First-principles data

compound	method	remark	result
InZnGeOx glass (In:Zn:Ge = 69:23:8)	DFT-r2SCAN	a learned potential made the glass	zero-frequency dielectric constant 15.0
Ta–Cu glass (62 at.% Ta and 38 at.% Cu)	DFT-r2SCAN	a learned potential made the glass	mass density (ρ) 14.21 g/cc; ⟨CN⟩ 12.5; mean bond length 2.833 Å; formation energy 0.169 eV/atom
SnAlSiGaOx glass (Sn:Al:Si:Ga = 51:24:14:11)	r²SCAN+rVV10	a learned potential made the glass	mass density (ρ) 5.197 g/cc; Young's modulus E 124 GPa; cation coordination number (mean) 5.18; mean bond length 1.949 Å; formation energy -2.23 eV/atom
amorphous Hf48Y20Al17La15 oxynitride with 50% N	r²SCAN+rVV10	a learned potential made the glass	mass density (ρ) 7.342 g/cc; Young's modulus E 121 GPa; cation coordination number (mean) 5.50; mean bond length 2.205 Å; formation energy -2.61 eV/atom
AlLaSiScOx glass (Al:La:Si:Sc = 50:23:16:11)	a learned potential	-	mass density (ρ) 3.867 g/cc; total atomic number density 74.95 atoms/nm³; mean coordination number (CN) of cations 5.062
TaNbBaOx glass (Ta:Nb:Ba = 55:37:8)	r²SCAN+rVV10	a learned potential made the glass	mass density (ρ) 6.220 g/cc; Young's modulus E 80.5 GPa; cation coordination number (mean) 5.90; mean bond length 2.068 Å; formation energy -3.00 eV/atom
amorphous Ge36Si27Te37	r²SCAN+rVV10	a learned potential made the glass	mass density (ρ) 4.765 g/cc; Young's modulus E 42.8 GPa; ⟨CN⟩ 3.25; mean bond length 2.530 Å; formation energy 0.0995 eV/atom
hafnium titanium germanium zirconium oxide glass (Ti/(Hf+Ti+Ge+Zr) = 0.19, Ge/(Hf+Ti+Ge+Zr) = 0.17, Zr/(Hf+Ti+Ge+Zr) = 0.11)	r²SCAN+rVV10	a learned potential made the glass	mass density (ρ) 7.198 g/cc; Young's modulus E 131 GPa; cation coordination number (mean) 5.94; mean bond length 2.043 Å; formation energy -3.30 eV/atom
hafnium silicon titanium oxide glass (Si/(Hf+Si+Ti) = 0.36, Ti/(Hf+Si+Ti) = 0.14)	r²SCAN+rVV10	a learned potential made the glass	mass density (ρ) 5.770 g/cc; Young's modulus E 92.8 GPa; cation coordination number (mean) 5.20; mean bond length 1.938 Å; formation energy -3.35 eV/atom
AlZnBOx glass (Al:Zn:B = 50:39:11)	r²SCAN with HSE06's shift	a learned potential made the glass	n (λ = 633 nm) 1.735
Co–Fe–P glass (44 at.% Co, 36 at.% Fe and 20 at.% P)	DFT-r2SCAN	a learned potential made the glass	mass density (ρ) 7.627 g/cc; ⟨CN⟩ 12.2; mean bond length 2.526 Å; formation energy -0.126 eV/atom
HfYOx glass (Hf:Y = 60:40)	DFT-r2SCAN	a learned potential made the glass	zero-frequency dielectric constant 20.5
TaGeBiOx glass (Ta:Ge:Bi = 75:19:6)	DFT-r2SCAN	a learned potential made the glass	zero-frequency dielectric constant 14.9
SnInAlMgOx glass (Sn:In:Al:Mg = 40:30:15:15)	r²SCAN+rVV10	a learned potential made the glass	mass density (ρ) 5.855 g/cc; Young's modulus E 122 GPa; cation coordination number (mean) 5.52; mean bond length 2.061 Å; formation energy -2.10 eV/atom
Ge–As–Se–S glass (50 at.% Ge, 17 at.% As, 24 at.% Se and 9 at.% S)	r²SCAN+rVV10	a learned potential made the glass	mass density (ρ) 4.633 g/cc; Young's modulus E 38.5 GPa; ⟨CN⟩ 3.20; mean bond length 2.455 Å; formation energy -0.0342 eV/atom
germanium tantalum oxide glass (Ta/(Ge+Ta) = 0.12)	r²SCAN with HSE06's shift	a learned potential made the glass	theoretical Tauc optical gap 5.03 eV; n (λ = 633 nm) 1.679
ZrSrAlOx glass (Zr:Sr:Al = 66:18:16)	r²SCAN with HSE06's shift	a learned potential made the glass	theoretical Tauc optical gap 5.22 eV; n (λ = 633 nm) 2.022
amorphous Si64Ca24Al7Zn5 oxide	DFT-r2SCAN	a learned potential made the glass	zero-frequency dielectric constant 6.40
tin silicon oxide glass (Si/(Sn+Si) = 0.26)	DFT-r2SCAN	a learned potential made the glass	zero-frequency dielectric constant 11.9
Ga–Sb–Te glass (24 at.% Ga, 25 at.% Sb and 51 at.% Te)	DFT-r2SCAN	a learned potential made the glass	zero-frequency dielectric constant 28.4
SiMgAlZrOx glass (Si:Mg:Al:Zr = 46:22:17:15)	DFT-r2SCAN	a learned potential made the glass	zero-frequency dielectric constant 7.85
TaTiOx glass (Ta:Ti = 75:25)	r²SCAN+rVV10	a learned potential made the glass	mass density (ρ) 6.880 g/cc; Young's modulus E 97.4 GPa; cation coordination number (mean) 5.60; mean bond length 1.949 Å; formation energy -3.09 eV/atom
InGeSnWOx glass (In:Ge:Sn:W = 55:21:14:10)	r²SCAN+rVV10	a learned potential made the glass	mass density (ρ) 6.230 g/cc; Young's modulus E 91.5 GPa; cation coordination number (mean) 5.35; mean bond length 2.047 Å; formation energy -1.84 eV/atom
amorphous In35Sn30Al20Ga15 oxide	r²SCAN with HSE06's shift	a learned potential made the glass	n (λ = 633 nm) 1.983